- Al2NP (P3m1): PET-OMAD-S (machine-learned potential) bulk modulus K 114 GPa
- Mo2W2Nb3 (Fmm2): PET-OMat-S (machine-learned potential) bulk modulus K 220 GPa
- ordered ZnSe0.5Te0.5 (P3m1): PET-OMat-S (machine-learned potential) bulk modulus K 47 GPa
- MgO: PET-OMat-S (machine-learned potential) bulk modulus K 153 GPa [expt.: bulk modulus = 159.9 GPa]
- Sn2GeSi3N8 (C2): PET-OMat-S (machine-learned potential) bulk modulus K 190 GPa
- Cd4S2SeTe (P3m1): MACE-MPA-0 (machine-learned potential) bulk modulus K 42 GPa
- cinnabar-type HgTe: PET-OMat-S (machine-learned potential) bulk modulus K 12 GPa [expt.: HgTe (zincblende, F-43m): bulk modulus = 43 GPa]
- ordered ZnSe0.2Te0.8 (R3m): MACE-MPA-0 (machine-learned potential) bulk modulus K 47 GPa
- In2AlSbAs2 (Imm2): GGA-PBE bulk modulus K 49 GPa
- GaSb: PBE+rVV10L bulk modulus K 47 GPa [expt.: bulk modulus = 57.4 GPa (single crystal, 302 K, from single-crystal elastic constants)]
- HfBa2O4 (I4/mmm), at 4 GPa: GGA-PBE bulk modulus K 130 GPa
- CsCl-type CdSc: r²SCAN bulk modulus K 74 GPa
- Mg4Cu4AsP3 (P-43m): MACE-MPA-0 (machine-learned potential) bulk modulus K 78 GPa
- CoRhRu2 (Pmm2): PET-OMat-S (machine-learned potential) bulk modulus K 232 GPa
- ordered Sn0.5Ge0.5S (Pmn21): DFT-LDA bulk modulus K 51 GPa
- CoFe7 (P2/m): MEAM (force field) bulk modulus K 183 GPa